DFT results

formula; case; functional; remark; closest nonbonded contact between adsorbate N and surface Si [Å]; largest F-N bond length change, adsorbed minus free molecule [Å]
NF3 adsorbed on Si(110)-(1×1)-H with monolayer H termination of the top Si atoms; associative (non-dissociative) adsorption at 0.80 nm⁻²; r2SCAN+rVV10; at best metastable, as a reacted form is lower in r2SCAN+rVV10; 3.41; -0.001